Computed values

At the RPBE level, a 4-atom Al cluster on Ru(0001), with a full layer of H in fcc hollows (most stable cluster geometry obtained, surface reaction not included) (remark: the same calculation in r2SCAN+rVV10 missed its lab check; a larger cell may hold a lower, longer shape; rests on an intact structure that is metastable against reacting with the surface) shows an energy gain per atom on clustering of isolated adatoms (positive if clustering is favourable) of 0.47 eV, a detachment energy of one atom to an isolated adatom of 0.51 eV, a per-atom energy with the bulk metal as zero of 0.35 eV, a mean adsorption energy per atom relative to free atoms (positive = exothermic) of 2.80 eV and an energy required to break up into separate 2- and 2-atom clusters on the surface of 0.50 eV.